DFT results

CeO₆Ti₂(112̄0) slab [No. 162], 10.1 Å thick film by HSE12 -> ionization energy 8.46 eV
Ba₂O₆SrW(010) slab [No. 12], 9.0 Å thick film by rMS-RPBEl -> ionization energy 4.95 eV
Br₂CsF₂Rb(110) slab [No. 107], 11.8 Å thick film by DFT-LDA -> ionization energy 5.87 eV
CdInSbSe(112̄0) slab [No. 160], 11.2 Å thick film by HSEsol -> ionization energy 5.38 eV
KPZn(112̄0) slab [No. 187], 10.1 Å thick film by r2SCAN+rVV10 -> ionization energy 3.76 eV
I₅In₄Rb, (100)-cut slab, thickness ≈ 11 Å, indexed as {310} in the underlying cubic cell, Li substituted for the outermost In by DFT-LDA -> ionization energy 4.72 eV
CdPb₂S₅Sn₂(112̄0) slab [No. 166], 4.1 Å thick film by DFT-LDA -> ionization energy 5.00 eV
Pb₃S₂Se₄Sn₃(101̄0) slab [No. 164], 3.6 Å thick film by DFT (PBEsol) -> ionization energy 4.59 eV